4H-SiC (P63mc), Be on Si's site next to Ti on Si's site, in its lowest form at each charge
functional: DD-r2SCAN
remark: the spin is unsure; not checked against measurements
relaxation volume of the defect with charge 0: 4.4 Å3
formation energy sensitivity to equibiaxial tensile strain in the (001) plane for the defect with charge 0, ∂E_form/∂ε: -163 meV/%
dE_f/dε for uniaxial stress ∥ [100] (ε > 0 in tension, q = 0, min. over orientations): -73 meV/%
rate of change of the formation energy with uniaxial-stress tensile strain along [100], q = 0, highest value over orientations: -49 meV/%